compound, space group, method, result
RbYbBr3, "Pm-3m, #221", MACE-MPA-0 (machine-learned potential), G_VRH 11.57 GPa; Hill Young's modulus E_H 29.55 GPa; c11 45.95 GPa; c12 10.05 GPa; c44 8.57 GPa; Poisson's ratio (Voigt–Reuss–Hill average) 0.276
K2SnHfSe4, "P-1, #2", PET-OMat-S (machine-learned potential), G_VRH 19.02 GPa; Hill Young's modulus E_H 48.38 GPa; highest zone-center phonon frequency of the computed cell 213.7 cm⁻¹; energy relative to the P2/m ordering with 46% unlike pairs 130.6 meV per atom; Poisson's ratio (Voigt–Reuss–Hill average) 0.272; longitudinal wave velocity of the polycrystalline aggregate 3.468 km/s
MnCr4Al, "F-43m, #216", PET-OMat-S (machine-learned potential), G_VRH 78.08 GPa; Hill Young's modulus E_H 204.9 GPa; c11 281.8 GPa; c12 132.2 GPa; c44 80.38 GPa; Poisson's ratio (Voigt–Reuss–Hill average) 0.312
ordered Cd0.8Hg0.2Te0.4Se0.6, "Cm, #8", SevenNet-l3i5 (machine-learned potential), G_VRH 12.46 GPa; Hill Young's modulus E_H 33.67 GPa; c11 58.76 GPa; c12 30.03 GPa; c13 25.12 GPa; c33 61.55 GPa
SrCaMoO5, P1, PET-OMat-S (machine-learned potential), G_VRH 25.02 GPa; Hill Young's modulus E_H 65.86 GPa; Poisson's ratio (Voigt–Reuss–Hill average) 0.316; longitudinal wave velocity of the polycrystalline aggregate 4.957 km/s; transverse acoustic velocity v_T in polycrystalline form 2.570 km/s; elastic Debye temperature θ_D 335.4 K
Ti5Co, "Cmmm, #65", PET-OMat-S (machine-learned potential), G_VRH 44.86 GPa; Hill Young's modulus E_H 119.3 GPa; Poisson's ratio (Voigt–Reuss–Hill average) 0.330; longitudinal wave velocity of the polycrystalline aggregate 5.815 km/s; transverse acoustic velocity v_T in polycrystalline form 2.931 km/s; elastic Debye temperature θ_D 389.9 K
NiMo5, "Cmmm, #65", EAM (force field), G_VRH 105.6 GPa; Hill Young's modulus E_H 271.8 GPa; Poisson's ratio (Voigt–Reuss–Hill average) 0.287; longitudinal wave velocity of the polycrystalline aggregate 6.001 km/s; transverse acoustic velocity v_T in polycrystalline form 3.277 km/s; elastic Debye temperature θ_D 439.6 K
Sc4NbP5, "Immm, #71", SevenNet-l3i5 (machine-learned potential), G_VRH 41.78 GPa; Hill Young's modulus E_H 111.7 GPa; Poisson's ratio (Voigt–Reuss–Hill average) 0.337; longitudinal wave velocity of the polycrystalline aggregate 6.572 km/s; transverse acoustic velocity v_T in polycrystalline form 3.262 km/s; elastic Debye temperature θ_D 415.2 K